## reaction Ru(Cp)* → Ru* + (Cp)* on Ru(0001)
optB88-vdW//rev-vdW-DF2 results
remark: this method puts whole depositions too far uphill
ΔEr (each adsorbed species calculated separately): 0.06 eV

## reaction PhMe* + O* → cyclo[C(CH2)CHCHCHCHCH]* + OH* on Mo(110)
rev-vdW-DF2 results
remark: not checked against measurements
ΔEr (each adsorbed species calculated separately): 0.34 eV

## the reaction CH3C(CH2)CH2* → tmm* + H* on Mo/N-terminated β-Mo2N(001), tmm: trimethylenemethane
optB88-vdW//rev-vdW-DF2 results
remark: not checked against measurements; the program warned about an electronic state
ΔEr (each adsorbed species calculated separately): -0.45 eV

## Si3N4 in the amorphous state, reaction Si-N + HF → Si-F + H-N of one molecule with one Si-N bond, one typical bond, r = 1.74 Å, θ(Si–N–Si) = 93°/145° to it, nearest neighbors of attacked Si: 4 N, of leaving N: 3 Si
r²SCAN+rVV10 results
remark: this method missed its lab check on reaction energies; a learned potential made the glass; the molecule splits at another bond first; the attacked bond doesn't fully break
energy of the product minus that of the free molecule plus the empty glass: 0.03 eV

## Hf(NH)Br2* dissociation into HfBr2* and NH* on the Hf/N-terminated HfN(100) surface
RPBE//rev-vdW-DF2 results
remark: this method puts whole depositions too far uphill; the program warned about an electronic state
ΔEr (each adsorbed species calculated separately): 1.29 eV

## 2×1-reconstructed Si(100) with both atoms of each dimer terminated by one Cl apiece, reaction SiH3Cl → SiH3* + Cl* (opening one of the surface's Si-Si bonds), supercell area of 1.18 nm²
rev-vdW-DF2//r²SCAN+rVV10 results
remark: not checked against measurements
reaction energy from the separated reactants to the adsorbed products: 1.50 eV

## NH3* + I* → NH2* + HI* on Rh(111)
optB88-vdW//rev-vdW-DF2 results
remark: not checked against measurements
ΔEr (each adsorbed species calculated separately): 2.12 eV

## organosilicate glass (SiCOH) with CH2 as a quarter of its bridges (modelled as Si32C16O48H32), reaction Si-C + HF → Si-F + H-C of one molecule with one Si-C bond, at one 1.86 Å bond picked as typical, with the attacked Si bonded to 2 O and 2 C, and the leaving C to 2 H and 2 Si at angles of 108°, 110° and 118° to the bond
rev-vdW-DF2 on r²SCAN+rVV10 geometries results
remark: the same calculation in r2SCAN+rVV10 missed its lab check on reaction energies; the glass is a bond-switching model
energy of the product minus that of the free molecule plus the empty glass: -0.73 eV

## bare Cu(111), reaction Hf(NEtMe)4 → Hf(NEtMe)3* + NEtMe* (Hf(NEtMe)4 = tetrakis(ethylmethylamido)hafnium) at a full inhibitor layer of 3-hexyne (bound by hexyne → C6H9* + ½ H2; 2.7 per nm²), 1.48 nm² cell
r²SCAN+rVV10 results
remark: not checked against measurements
reaction energy from the separated reactants to the adsorbed products: 1.09 eV

## otherwise clean 2×1-reconstructed Ge(001) under an in-plane strain of −3.0%, reaction BH2* → BH* + H* (decomposition of an adsorbed fragment; the group's H moves to a surface Ge atom that is two bonds from its site, and its B atom bonds to a surface Ge atom that is bonded to its site) at the two atoms of one dimer (Ge-BH2 and Ge-H), surface supercell of 2.41 nm²
RPBE//r²SCAN+rVV10 results
remark: not checked against measurements; the surface rearranged as it relaxed
ΔE_rxn: 0.70 eV

## a-HfO2 with a surface OH coverage of 6.7 per nm², reaction O-H* + Hf(MeCp)2Me(OMe) → O-Hf(MeCp)2(OMe)* + CH4 (Hf(MeCp)2Me(OMe) = methoxo(methyl)bis(methylcyclopentadienyl)hafnium) at a full inhibitor layer of acetic acid (bound by AcOH + OH* → C2H3O2* + H2O; 6.7 per nm²), less one molecule per cell,, supercell area of 1.19 nm²
optB88-vdW//r²SCAN+rVV10 results
remark: not checked against measurements; a surface atom is drawn up, over an unknown barrier; one patch of a glass that a learned potential made
reaction energy from the separated reactants to the adsorbed products: -1.81 eV
energy of the separated products relative to the separated reactants: -1.57 eV

## the reaction SiFCH3* → SiCH3* + F* on Si-terminated NbSi2(10-12)
r²SCAN+rVV10//rev-vdW-DF2 results
remark: not checked against measurements
ΔEr (each adsorbed species calculated separately): -0.50 eV

## surface reaction Ti(CH3)Cl3* + AlH2* → Ti(CH3)Cl2* + AlH2Cl* on the Al-terminated γ-TiAl(110) surface
RPBE//rev-vdW-DF2 results
remark: this method puts whole depositions too far uphill; a bond is so stretched that an adsorbate may be little more than its pieces; may include the slab's own magnetism
ΔEr (each adsorbed species calculated separately): -0.11 eV

## amorphous MoO3 with 4.1 OH per nm² (a model of molybdenum's native oxide), carrying the product of Mo(CO)6 → Mo(CO)5* + CO, reaction Mo(CO)5* + H2 → Mo(CO)4(H2)* + CO, supercell area of 1.46 nm²
HSE06-D3(BJ)//r²SCAN+rVV10 results
remark: not checked against measurements; its electronic state is in doubt; one patch of a glass that a learned potential made; the precursor's own reaction is doubtful
energy of the separated products relative to the separated reactants: 0.66 eV

## surface reaction AlFI_ads → AlF_ads + I_ads on IrAl(110), Al/Ir termination
optB88-vdW//rev-vdW-DF2 results
remark: this method puts whole depositions too far uphill
ΔEr (each adsorbed species calculated separately): -0.42 eV

## amorphous SiO2 with 4.1 OH per nm², reaction C6H4N3* + H* → benzotriazole at a full inhibitor layer of benzotriazole (bound by benzotriazole + OH* → C6H4N3* + H2O; 2.1 per nm²), 1.45 nm² cell
optB88-vdW//r²SCAN+rVV10 results
remark: r2SCAN+rVV10 missed its lab check on layers' densities and losses; one patch of a glass that a learned potential made; the slab has a lower form
heat of reaction at the DFT energy level (ΔE), to adsorbed products: 1.77 eV
energy change of reaction, with the gaseous product released from the surface: 2.88 eV
energy of desorption of the volatile product: 1.11 eV

## AlH3F_ads → AlH3_ads + F_ads on aluminum-terminated Al3Ta(110)
RPBE//rev-vdW-DF2 results
remark: this method puts whole depositions too far uphill
ΔEr (each adsorbed species calculated separately): -0.03 eV

## the reaction W(CO)5* → W(CO)4* + CO* on Si-terminated tetragonal WSi2(112)
optB88-vdW//rev-vdW-DF2 results
remark: this method puts whole depositions too far uphill
ΔEr (each adsorbed species calculated separately): -0.27 eV

## bare tungsten(110), reaction [C5H7O2]* + Mo(NtBu)2(NMe2)2 → NMe2* + [C5H7O2]Mo(NtBu)2(NMe2)* (Mo(NtBu)2(NMe2)2 = bis(tert-butylimido)bis(dimethylamido)molybdenum) at a full inhibitor layer of acetylacetone (enol) (bound by Hacac → C5H7O2* + ½ H2; 2.7 per nm²), supercell area of 1.48 nm²
optB88-vdW//r²SCAN+rVV10 results
remark: not checked against measurements
reaction energy from the separated reactants to the adsorbed products: 1.74 eV

## the reaction CH2N* → CH2* + N* on Ni-terminated δ-Ni2Si(100) (axes b < a < c)
optB88-vdW//rev-vdW-DF2 results
remark: not checked against measurements
ΔEr (each adsorbed species calculated separately): 0.60 eV

## Ir(111) with a terrace O density of 1.0 per nm², etch step *Ir + *O → IrO(g) (the Ir is an adatom, and takes O from the terrace), cell area 1.02 nm²
r²SCAN+rVV10 results
remark: not checked against measurements; the open-shell product is less sure
ΔEr for forming the separated products: 4.81 eV
E_des(product): 4.86 eV
desorption energy of the gaseous product from its lowest adsorbed form found: 6.00 eV

## the reaction SiH2Cl2* → SiH2Cl* + Cl* on Ni/Si-terminated NiSi(111)
r²SCAN+rVV10//rev-vdW-DF2 results
remark: not checked against measurements
ΔEr (each adsorbed species calculated separately): -1.51 eV

## C2H5_ads → CH3CH_ads + H_ads on aluminum-terminated Al3Ti(110)
rev-vdW-DF2 results
remark: not checked against measurements
ΔEr (each adsorbed species calculated separately): 0.23 eV

## elementary step cyclo[CH(SiI2)CHCHCHCH]_ads → Cp_ads + SiI2_ads at the silicon-terminated Mo3Si(110) surface
r²SCAN+rVV10//rev-vdW-DF2 results
remark: not checked against measurements
ΔEr (each adsorbed species calculated separately): 0.40 eV

## reaction C2H4* → 2 CH2* on Si-terminated C54-TiSi2(111)
RPBE//rev-vdW-DF2 results
remark: not checked against measurements
ΔEr (each adsorbed species calculated separately): 0.37 eV

## otherwise hydrogen-terminated Si(001) 2x1 surface, reaction Br* + H* → HBr(g) (recombinative desorption) at the two atoms of one dimer (Ge-Br and Ge-H), surface supercell of 2.36 nm²
r²SCAN+rVV10 results
remark: not checked against measurements
ΔE to the non-interacting products (reaction energy): 2.40 eV
energy change of reaction up to the adsorbed products: 2.01 eV
energy required to desorb the gaseous product: 0.39 eV

## amorphous SiO2 network averaging 1/6 OH group per Si atom (model stoichiometry Si36O75H6), reaction Si-O + H2O → Si-OH + H-O of one molecule with one Si-O bond, arithmetic mean across 3 typical bonds
r²SCAN on r²SCAN+rVV10 geometries results
remark: the same calculation in r2SCAN+rVV10 missed its lab check on reaction energies; the glass is a bond-switching model
energy of the product minus that of the free molecule plus the empty glass: 0.31 eV

## C2H2_ads → CHC_ads + H_ads on silicon-terminated CoSi2(111)
optB88-vdW//rev-vdW-DF2 results
remark: not checked against measurements
ΔEr (each adsorbed species calculated separately): 0.92 eV

## OH-terminated β-Ga2O3(010) with 5.8 terminal OH/nm² plus 5.8 bridging OH/nm², reaction O-GaMe2* + O → O-GaMe(CH2)* + OH (hydrogen abstraction by a radical; following O-H* + GaMe3 → O-GaMe2* + CH4; the grafted Ga is bonded to one O and one OH of the surface), surface supercell of 1.37 nm²
rev-vdW-DF2//r²SCAN+rVV10 results
remark: not checked against measurements; its electronic state is in doubt
energy of reaction from isolated reactants to adsorbed products, before any product desorbs: -1.21 eV
energy required to desorb the gaseous product: 0.83 eV

## otherwise clean Si(001)-2×1, reaction H* + H* → H2(g) (recombinative desorption) at the two atoms of one dimer (Si-H and C-H), 2.36 nm² cell
r²SCAN+rVV10 results
remark: not checked against measurements
ΔE to the non-interacting products (reaction energy): 2.19 eV
energy change of reaction up to the adsorbed products: 2.15 eV
energy required to desorb the gaseous product: 0.04 eV

## (10-10) surface of AlN with one NH2 group on each outermost aluminum atom and one hydrogen atom on each outermost nitrogen atom, reaction N-AlMe(OiPr)* + NH2 → N-AlMe(OCMe2)* + NH3 (hydrogen abstraction by a radical; following N-H* + AlMe2(OiPr) → N-AlMe(OiPr)* + CH4; the grafted Al is bonded to one N and one NH2 of the surface), simulation cell of area 0.93 nm²
rev-vdW-DF2//r²SCAN+rVV10 results
remark: not checked against measurements
energy of the separated products relative to the separated reactants: -0.87 eV
E(adsorbed products before desorption) − E(separated reactants): -1.13 eV
ΔE_des (gaseous product): 0.27 eV

## clean tetragonal SrTiO3(001) with TiO2 as the outermost layer, etch step *OH + *OH → *O + H2O(g) (H2O forming from OH and a neighbouring OH; once the site has reacted with 2 HBr), cell area 1.21 nm²
RPBE//r²SCAN+rVV10 results
remark: not checked against measurements; the initial surface may have a lower form
ΔEr for forming the separated products: 1.02 eV
ΔE to the adsorbed final state, prior to desorption: 0.61 eV